First-principles data

1. Ti5B2Sb [I4/mcm]: r2SCAN meta-GGA Sb 5p electron count per atom (filled states) 3.8, occupied Sb 5p band centre relative to E_F -3.82 eV